Calculated properties

Formula & Space group & System & Method & Remark & Result \\
\hline
BaSrSb2O6 & Cm & - & GGA-PBEsol & - & optical transition energy (median) 5.394 eV \\
InBa & #2 & - & HSE & - & E_f -0.50 eV atom⁻¹ \\
ZrAu3S4 & P-43m & - & GGA-PBEsol & - & DOS near EF (about ±0.2 eV) 0.870 states/eV per atom; G_VRH 14.75 GPa; E_VRH 38.21 GPa; elastic tensor component C11 70.10 GPa; elastic tensor component C12 11.54 GPa; elastic tensor component C44 8.97 GPa \\
Ga3PdNi2Mg3 & #174 & +2% uniaxial strain along [11-20], other dimensions held & optPBE-vdW & doubtful: it relaxed to a cell whose proportions differ from the given one's by over 8% & DOS near EF (about ±0.2 eV) 0.466 states/eV per atom; strain energy per atom 2.232 meV atom⁻¹; longitudinal stress in uniaxial tension (+) or compression (−) 2.311 GPa \\